Calculated properties

Calculations on Ca$_2$FeAl$_2$HSi$_4$BO$_{16}$ in P$\bar{1}$ with r²SCAN+U yield a magnetic moment of 0.15 μB per atom.
With r2SCAN, we obtain for calcium ruthenium oxide (CaRu$_3$O$_{12}$) in R3c a magnetic moment of 0.12 μB per atom.
With r2SCAN, we obtain for gallium aluminum oxide (Ga$_2$Al$_3$O$_8$) in C2/m a magnetic moment of 0.08 μB per atom.
With r2SCAN, we obtain for magnesium indium vanadium sulfide (Mg$_2$In$_3$VS$_8$) in R$\bar{3}$m a magnetic moment of 0.00 μB per atom.
With r²SCAN+U, we obtain for iron titanium oxide (Fe$_7$Ti$_5$O$_{18}$) in P1 a magnetic moment of 0.67 μB per atom.
With r²SCAN+rVV10, we obtain for manganese niobium telluride (MnNbTe$_5$) in Cmcm a magnetic moment of 0.00 μB per atom.
With r²SCAN+U, we obtain for nickel platinum tantalum oxide (NiPtTaO$_6$) in P4$_2$nm a magnetic moment of 0.33 μB per atom.
Calculations on rubidium thallium neptunium oxide (Rb$_2$TlNp$_2$O$_7$) in P$\bar{1}$ with r²SCAN+U yield a magnetic moment of 0.00 μB per atom.
Calculations on strontium ytterbium manganese oxide (Sr$_3$YbMn$_2$O$_8$) in Amm2 with r²SCAN+U yield a magnetic moment of 0.43 μB per atom.
With r2SCAN, we obtain for intermetallic CoNi$_5$ in Amm2 a magnetic moment of 0.91 μB per atom.
With r²SCAN+U, we obtain for rubidium vanadium molybdenum oxide (RbV$_2$MoO$_8$) in P$\bar{1}$ a magnetic moment of 0.00 μB per atom.
Calculations on manganese gallium molybdenum oxide (MnGaMoO$_6$) in P4$_2$nm with r²SCAN+U yield a magnetic moment of 0.44 μB per atom.